A substitutional S dopant next to a Ge vacancy in diamond-cubic Ge (experimental lattice parameters, q = -1, S = 1/2, approximately Cs symmetry) was studied in DD-PBE0 on HSE06 geometries (remark: probably depends on the cell's size; sensitive to the k-mesh), where its integrated spin density summed over all Ge sites equals 0.99 electrons and its integrated spin density summed over all S sites equals 0.01 electrons.

Substitutional Ir on the Ge site in rutile GeO2 (q = +1, S = 1, near-D2h (mmm) point group) was studied in DD-PBE0 on HSE06 geometries, where its integrated spin density summed over all Ge sites equals 0.00 electrons, its integrated spin density summed over all Ir sites equals 1.17 electrons and its integrated spin density summed over all O sites equals 0.84 electrons.